Simulation summary

Q: What does DFT (r2SCAN) give for a Ga atom (bonded to 4 O; 3.67 Å from the defect) at an O vacancy (charge 0; the missing O was bonded to 2 In and 1 Ga; nearest metals In at 1.5 Å, Ga at 1.9 Å, Zn at 3.0 Å, In at 3.1 Å and Ga at 3.4 Å) in amorphous InGaZnO4 of low density (4.75 g/cm³) (remark: such values missed their lab check; a learned potential made the glass; includes a lasting rearrangement of the glass)?
A: The ⁷¹Ga quadrupolar coupling constant C_Q is -23.0 MHz and the ηQ is 0.12.